Simulation summary

Within DFT (r2SCAN), Ca2O8Pd3 (R-3m, No. 166) is found to have an ε_∞ (r2SCAN) of 6.23.